DFT results

With MACE-MPA-0 (machine-learned potential), we obtain for ordered Sc₀.₅Ga₀.₅N (P3m1) (ε_biax = +2% in the (0001) plane) a strain energy per atom of 5.409 meV/atom and a mean in-plane stress σ_∥ (positive = tensile) of 3.195 GPa.